Computed values

Nb4Mo3Rh (Pmmm), W_Mo center (14-fold site), site fraction 1/12 by DFT-HSE06 -> density of states within about 0.4 eV of the Fermi level 0.476 states/eV per atom
Ti3NbZn8 (P3m1), Al_Zn center (site 1 of 4), site fraction 1/24 by DFT-r2SCAN -> density of states within about 0.4 eV of the Fermi level 0.526 states/eV per atom, spin polarisation near the Fermi level -22.92 %, net spin moment of the cell 12.62 μB, largest spin moment on one atom 1.228 μB
TaNbMnB4 (Imm2) by HISS -> density of states within about 0.4 eV of the Fermi level 0.185 states/eV per atom, spin polarisation near the Fermi level 9.45 %, largest spin moment on one atom 3.365 μB
SrAu3Si2 (P-1), Al_Si center (6-fold site), site fraction 1/8 by BLYP -> density of states within about 0.4 eV of the Fermi level 0.362 states/eV per atom
Y5HfN6 (C2/m), neutral Y vacancy (site 3 of 3), 36-atom cell by DFT-PBEsol -> density of states within about 0.4 eV of the Fermi level 0.081 states/eV per atom
ZrIr3B4 (P63/m), C substituting for B (6-fold site), 1 in 16 by r2SCAN+D3(BJ) -> density of states within about 0.4 eV of the Fermi level 0.259 states/eV per atom
Ag2V3S6Te (P-62m) by DFT-HSE06 -> density of states within about 0.4 eV of the Fermi level 0.329 states/eV per atom
TiNbWRu (Pmmm), neutral W_Nb center, simulation box of 32 atoms by DFT-PBEsol -> density of states within about 0.4 eV of the Fermi level 0.583 states/eV per atom
MoPt2-type WPt2, Bi_W center, site fraction 1/9 by DFT (LDA) -> density of states within about 0.4 eV of the Fermi level 0.543 states/eV per atom
cubic perovskite BaMoO3, Se_Mo center, with 12.5% selenium by DFT-HSE06 -> density of states within about 0.4 eV of the Fermi level 0.262 states/eV per atom
Mn2Ni9Sb (P4/mmm) by GAM -> density of states within about 0.4 eV of the Fermi level 0.831 states/eV per atom, spin polarisation near the Fermi level -31.57 %, largest spin moment on one atom 3.558 μB
Bi2O2Te (I4/mmm), Cl_Te center, site fraction 1/5 by mBEEF -> density of states within about 0.4 eV of the Fermi level 0.132 states/eV per atom
Ru7Ge2Si5 (P4/mmm), Ga_Si center (site 2 of 3), with 10% gallium by r2SCAN+rVV10 -> density of states within about 0.4 eV of the Fermi level 0.160 states/eV per atom
Zr10Ga6N (P-31m) by r2SCAN+D3(BJ) -> density of states within about 0.4 eV of the Fermi level 0.750 states/eV per atom
Mo4C3Si (Pmm2), B substituting for C (site 2 of 3), 8.33% B by HISS -> density of states within about 0.4 eV of the Fermi level 0.282 states/eV per atom
SrAgCu2Sb2 (P-3m1), In_Sb center, site fraction 1/8 by DFT-PBEsol -> density of states within about 0.4 eV of the Fermi level 0.356 states/eV per atom
SrMgZnGa2 (I-4m2) by DFT-r2SCAN -> density of states within about 0.4 eV of the Fermi level 0.395 states/eV per atom
In4HgSeTe2 (P2/m), Sb_Hg center, site fraction 1/4 by DFT-PBEsol -> density of states within about 0.4 eV of the Fermi level 0.370 states/eV per atom
YCoSi (P4/nmm), Hf_Y center, site fraction 1/8 by DFT-HSE06 -> density of states within about 0.4 eV of the Fermi level 0.356 states/eV per atom
L12 Ni3Ge (Pm-3m) by HISS -> density of states within about 0.4 eV of the Fermi level 0.414 states/eV per atom
Ni2Al3 (I4/mmm) by MVS -> density of states within about 0.4 eV of the Fermi level 0.260 states/eV per atom
SrCu2Al3 (Cmcm) by HSEsol -> density of states within about 0.4 eV of the Fermi level 0.179 states/eV per atom
Ru5PdGa6 (C2/m) by DFT-r2SCAN -> density of states within about 0.4 eV of the Fermi level 0.560 states/eV per atom
Sr2Ni4SnSb3 (P-4m2) by r2SCAN-L -> density of states within about 0.4 eV of the Fermi level 0.597 states/eV per atom